Computed values

DFT-HSE06 gives a substitutional gold impurity at the ruthenium site (AuRu) (site 2 of 2) in 6H-barium ruthenate (1 in every 6 substituted) a density of states N(E) averaged over approximately E_F ± 0.4 eV of 0.324 states/eV per atom. DFT-PBEsol predicts that Ti substituting for W (site 2 of 2) in Ta5W2CN6 (P3m1) (16.7% Ti) has a density of states N(E) averaged over approximately E_F ± 0.4 eV of 0.258 states/eV per atom. SG4 gives a substitutional tungsten impurity at the titanium site (WTi) in Zr2TiC3 (zirconium titanium carbide) (I4/mmm, no. 139) (1 in every 5 substituted) a density of states N(E) averaged over approximately E_F ± 0.4 eV of 0.212 states/eV per atom. BLYP gives a neutral Sc vacancy (next to 12 Al, 1 Hf and 3 Sc) in Sc3HfAl8 (Cm) (36-atom cell) a density of states N(E) averaged over approximately E_F ± 0.4 eV of 0.519 states/eV per atom.